DFT results

When the (001) face of cubic LaO (I-43m) (slab thickness = 11.1 Å) is calculated with r²SCAN, the mean nearest-neighbour (NN) spacing is 2.307 angstrom, the geometric slab thickness excluding atomic radii is 8.678 angstrom and the minimum nearest-neighbour distance is 2.278 angstrom.
When the (001) face of cubic MnTe2 (Pa-3) (slab thickness = 12.6 Å) is calculated with PBEsol, the mean nearest-neighbour (NN) spacing is 2.567 angstrom, the geometric slab thickness excluding atomic radii is 11.54 angstrom and the minimum nearest-neighbour distance is 2.540 angstrom.
When a two-dimensional (2D) nanosheet of monoclinic MgO6Sn4Zn (Cm) (1 layer thick) is calculated with HSE06+D3, the mean nearest-neighbour (NN) spacing is 2.053 angstrom, the height difference Δz between the highest and lowest atoms is 2.444 angstrom, the unit-cell parameter a is 5.434 angstrom and the b is 16.15 angstrom.
We ran PBEsol on the (100) surface of Ba2SrFeO6 (I4/m) (5.9 Å film) and found that its mean nearest-neighbour (NN) spacing is 2.023 angstrom, its geometric slab thickness excluding atomic radii is 4.690 angstrom and its minimum nearest-neighbour distance is 1.672 angstrom.
We ran r²SCAN on the (010) surface of Sc2Ni2Si (C2/c) (5.0 Å film) and found that its mean nearest-neighbour (NN) spacing is 2.374 angstrom, its geometric slab thickness excluding atomic radii is 3.776 angstrom and its minimum nearest-neighbour distance is 2.242 angstrom.
We ran r²SCAN on the (100) surface of Au7CuAl2 (I4/mmm) (6.2 Å film) and found that its mean nearest-neighbour (NN) spacing is 2.598 angstrom, its geometric slab thickness excluding atomic radii is 4.316 angstrom and its minimum nearest-neighbour distance is 2.532 angstrom.
We ran r²SCAN on the (11-20) face of trigonal CoCu3In6 (P3m1) (slab thickness = 8.9 Å) and found that its mean nearest-neighbour (NN) spacing is 2.626 angstrom, its geometric slab thickness excluding atomic radii is 7.249 angstrom and its minimum nearest-neighbour distance is 2.551 angstrom.
We ran r²SCAN on the (100) face of orthorhombic CTi2 (Pnma) (slab thickness = 14.9 Å) and found that its mean nearest-neighbour (NN) spacing is 2.098 angstrom, its geometric slab thickness excluding atomic radii is 14.08 angstrom and its minimum nearest-neighbour distance is 2.029 angstrom.
We ran r²SCAN on the (110) face of tetragonal Fe4Hf3Ta (P4/mmm) (slab thickness = 4.3 Å) and found that its mean nearest-neighbour (NN) spacing is 2.502 angstrom, its geometric slab thickness excluding atomic radii is 2.530 angstrom and its minimum nearest-neighbour distance is 2.423 angstrom.
When the (10-10) surface of AuCoS2 (R-3m) (4.8 Å film) is calculated with r²SCAN (remark: doubtful), the mean nearest-neighbour (NN) spacing is 2.238 angstrom, the geometric slab thickness excluding atomic radii is 4.722 angstrom and the minimum nearest-neighbour distance is 2.170 angstrom.
When the (101) face of tetragonal Al2CuSe4 (I-42m) (slab thickness = 19.1 Å) is calculated with r²SCAN, the mean nearest-neighbour (NN) spacing is 2.368 angstrom, the geometric slab thickness excluding atomic radii is 18.56 angstrom and the minimum nearest-neighbour distance is 2.279 angstrom.
We ran PBEsol on a (101) film of ScTa2Ga4 (about 13 Å thick (on the ordered crystal's own axes), with Al for the outermost Ga) and found that its mean nearest-neighbour (NN) spacing is 2.677 angstrom, its height difference Δz between the highest and lowest atoms is 11.05 angstrom and its first-neighbor distance from a substitutional site to the film's host atoms is 2.713 angstrom.
When the (101) face of tetragonal LaP2Ru2 (I4/mmm) (slab thickness = 11.3 Å) is calculated with PBEsol, the mean nearest-neighbour (NN) spacing is 2.460 angstrom, the geometric slab thickness excluding atomic radii is 10.19 angstrom and the minimum nearest-neighbour distance is 2.234 angstrom.
We ran HSE06 on the (110) face of orthorhombic Fr2S2Te (Cmc2_1) (slab thickness = 19.2 Å) and found that its mean nearest-neighbour (NN) spacing is 2.883 angstrom, its geometric slab thickness excluding atomic radii is 18.88 angstrom and its minimum nearest-neighbour distance is 2.373 angstrom.
We ran PBEsol on the (110) face of full-Heusler NiRh2Sn (slab thickness = 6.5 Å) and found that its mean nearest-neighbour (NN) spacing is 2.581 angstrom, its geometric slab thickness excluding atomic radii is 4.737 angstrom and its minimum nearest-neighbour distance is 2.547 angstrom.
We ran r²SCAN on the (010) face of monoclinic NiRh4Zn (C2/m) (slab thickness = 15.7 Å) and found that its mean nearest-neighbour (NN) spacing is 2.570 angstrom, its geometric slab thickness excluding atomic radii is 14.31 angstrom and its minimum nearest-neighbour distance is 2.508 angstrom.
We ran r2SCAN+D3(BJ) on a two-dimensional (2D) nanosheet of monoclinic Ta2Te3 (P2_1/m) (1 layer thick) and found that its mean nearest-neighbour (NN) spacing is 2.766 angstrom, its height difference Δz between the highest and lowest atoms is 4.088 angstrom, its unit-cell parameter a is 3.558 angstrom and its b is 10.27 angstrom.
We ran PBEsol on a (001)-oriented slab of Au5Pd4 (approximately 12 Å thick, {100} in cubic notation, with copper replacing the outermost gold) and found that its mean nearest-neighbour (NN) spacing is 2.721 angstrom, its height difference Δz between the highest and lowest atoms is 9.771 angstrom and its first-neighbor distance from a substitutional site to the film's host atoms is 2.629 angstrom.
When a (100)-oriented slab of Ir2Si2Sr (~8 Å thick, indexed on the ordered crystal's axes, outermost Ir replaced by Ni) is calculated with PBEsol, the mean nearest-neighbour (NN) spacing is 2.522 angstrom, the height difference Δz between the highest and lowest atoms is 6.554 angstrom and the first-neighbor distance from a substitutional site to the film's host atoms is 2.327 angstrom.
We ran r²SCAN on the (100) surface of MnCo4Ni8 (C2/m) (11.7 Å film) and found that its mean nearest-neighbour (NN) spacing is 2.417 angstrom, its geometric slab thickness excluding atomic radii is 11.20 angstrom and its minimum nearest-neighbour distance is 2.359 angstrom.
When the (110) face of tetragonal AgPdSc2 (P4/mmm) (slab thickness = 9.4 Å) is calculated with r²SCAN, the mean nearest-neighbour (NN) spacing is 2.765 angstrom, the geometric slab thickness excluding atomic radii is 7.119 angstrom and the minimum nearest-neighbour distance is 2.672 angstrom.
When the (101) face of tetragonal Cu2O (P4_32_12) (slab thickness = 10.5 Å) is calculated with r²SCAN, the mean nearest-neighbour (NN) spacing is 1.862 angstrom, the geometric slab thickness excluding atomic radii is 10.11 angstrom and the minimum nearest-neighbour distance is 1.815 angstrom.
We ran r²SCAN on the (111) face of cubic Ge3U (Pm-3m) (slab thickness = 9.6 Å) and found that its mean nearest-neighbour (NN) spacing is 2.875 angstrom, its geometric slab thickness excluding atomic radii is 7.527 angstrom and its minimum nearest-neighbour distance is 2.854 angstrom.
When the (0001) surface of Au (R-3m) (14.3 Å film) is calculated with r²SCAN, the mean nearest-neighbour (NN) spacing is 2.890 angstrom, the geometric slab thickness excluding atomic radii is 12.10 angstrom and the minimum nearest-neighbour distance is 2.890 angstrom.
When the (0001) surface of VPt3 (P63/mmc) (8.9 Å film) is calculated with r²SCAN, the mean nearest-neighbour (NN) spacing is 2.656 angstrom, the geometric slab thickness excluding atomic radii is 6.706 angstrom and the minimum nearest-neighbour distance is 2.654 angstrom.
When the (11-20) surface of NiPt (P3m1) (5.3 Å film) is calculated with PBEsol, the mean nearest-neighbour (NN) spacing is 2.446 angstrom, the geometric slab thickness excluding atomic radii is 4.013 angstrom and the minimum nearest-neighbour distance is 2.333 angstrom.
When the (010) face of monoclinic V4W5 (C2/m) (slab thickness = 4.3 Å) is calculated with r²SCAN, the mean nearest-neighbour (NN) spacing is 2.508 angstrom, the geometric slab thickness excluding atomic radii is 2.029 angstrom and the minimum nearest-neighbour distance is 2.506 angstrom.
We ran HSE06 on the (11-20) face of trigonal Be2MgP2 (P-3m1) (slab thickness = 5.4 Å) and found that its mean nearest-neighbour (NN) spacing is 2.230 angstrom, its geometric slab thickness excluding atomic radii is 3.852 angstrom and its minimum nearest-neighbour distance is 2.108 angstrom.
We ran PBEsol on a (001)-oriented slab of AgAuIn (approximately 9 Å thick, with Ni on the outermost Au sites) and found that its mean nearest-neighbour (NN) spacing is 2.547 angstrom, its height difference Δz between the highest and lowest atoms is 6.160 angstrom and its first-neighbor distance from a substitutional site to the film's host atoms is 2.528 angstrom.
When the (11-20) face of trigonal C4NbSiTa2 (P3m1) (slab thickness = 8.2 Å) is calculated with r²SCAN, the mean nearest-neighbour (NN) spacing is 1.962 angstrom, the geometric slab thickness excluding atomic radii is 6.947 angstrom and the minimum nearest-neighbour distance is 1.801 angstrom.
When the (001) face of orthorhombic Ga2Os (Fddd) (slab thickness = 4.3 Å) is calculated with r²SCAN, the mean nearest-neighbour (NN) spacing is 2.566 angstrom, the geometric slab thickness excluding atomic radii is 2.339 angstrom and the minimum nearest-neighbour distance is 2.566 angstrom.
When the (100) face of tetragonal MnNb2Si2 (P4/mbm) (slab thickness = 9.5 Å) is calculated with r²SCAN (remark: not the ground state), the mean nearest-neighbour (NN) spacing is 2.490 angstrom, the geometric slab thickness excluding atomic radii is 8.449 angstrom and the minimum nearest-neighbour distance is 2.371 angstrom.